Calculations on BaS(100) (Fm-3m) on top of MgTe$_{2}$(100) (Pa-3) with r2SCAN+rVV10 with HSE06 band edges yield a valence offset (film less substrate) of -0.338 eV and a conduction offset (film less substrate) of 0.985 eV. Calculations on P63/mmc TlInS2(0001) on P4mm PbTiO3(100), fit 2 with r2SCAN+rVV10 with HSE06 band edges yield a valence offset (film less substrate) of 1.54 eV and a conduction offset (film less substrate) of -0.538 eV. With r2SCAN+rVV10 with HSE06 band edges, we obtain for LaCuO$_{2}$(01-12) (R-3m) on top of ZnSe(110) (F-43m), lattice match 2 a valence offset (film less substrate) of -0.289 eV and a conduction offset (film less substrate) of 1.19 eV. With r2SCAN+rVV10 with HSE06 band edges, we obtain for Ba$_{4}$As$_{2}$O(001) (I4/mmm) on top of AlInP$_{2}$(100) (P-4m2) [zincblende (110)] a valence offset (film less substrate) of 0.561 eV and a conduction offset (film less substrate) of -0.493 eV.